cubic cobalt monosilicide [#198], freestanding (100) thin film (t = 0.66 nm), film of 12 atomic layers, two mixed Co/Si surfaces cut 0.87 Å above the underlying Co/Si layer, top surface covered with an ordered hydrogen adlayer of 5.2 atoms nm⁻²; PBEsol on rescaled r²SCAN geometries (remark: not checked against measurements); adsorption energy per H atom (against ½ H2, negative if bound, without zero-point energy): -0.26 eV
tetragonal molybdenum disilicide [#139], freestanding (110) thin film (t = 1.13 nm), slab of 5 atomic layers, ordered H adlayer (5.6 atoms/nm²) on the top surface; DFT-r2SCAN (remark: not checked against measurements); adsorption energy per H atom (against ½ H2, negative if bound, without zero-point energy): -0.24 eV
cubic iridium [#225], freestanding (100) thin film (t = 1.16 nm), slab of 6 atomic layers, ordered H adlayer (6.7 atoms/nm²) on the top surface; RPBE on rescaled r²SCAN geometries (remark: not checked against measurements); adsorption energy per H atom (against ½ H2, negative if bound, without zero-point energy): -0.52 eV
tetragonal niobium arsenide [#109], freestanding (001) thin film (t = 1.18 nm), asymmetric slab of 8 atomic layers, ordered H adlayer (8.3 atoms/nm²) on the Nb-terminated top surface; DFT-r2SCAN (remark: not checked against measurements; magnetic here, unlike the bulk, perhaps spuriously); adsorption energy per H atom (against ½ H2, negative if bound, without zero-point energy): -0.70 eV
Mo [Im-3m], free-standing 0.73 nm thick (111) film, 8 atomic layers, with 5.8 H atoms/nm² adsorbed in an ordered layer on the top face; PBEsol on rescaled r²SCAN geometries (remark: not checked against measurements); adsorption energy per H atom (against ½ H2, negative if bound, without zero-point energy): -0.84 eV
cubic scandium trialuminide [#221], freestanding (110) thin film (t = 0.72 nm), 5 atomic planes, Al termination on each side, ordered H adsorption on the top surface at 4.2 atoms nm⁻²; RPBE on rescaled r²SCAN geometries (remark: not checked against measurements); adsorption energy per H atom (against ½ H2, negative if bound, without zero-point energy): -0.19 eV
cubic ruthenium aluminide [#221], freestanding (110) thin film (t = 2.95 nm), slab of 14 atomic layers, ordered H adlayer (7.9 atoms/nm²) on the top surface; RPBE on rescaled r²SCAN geometries (remark: not checked against measurements); adsorption energy per H atom (against ½ H2, negative if bound, without zero-point energy): -0.58 eV
hexagonal molybdenum phosphide [#187], freestanding (0001) thin film (t = 0.8 nm), 5 atomic planes, Mo termination on each side, ordered H adsorption on the top surface at 5.5 atoms nm⁻²; PBEsol on rescaled r²SCAN geometries (remark: not checked against measurements); adsorption energy per H atom (against ½ H2, negative if bound, without zero-point energy): -1.01 eV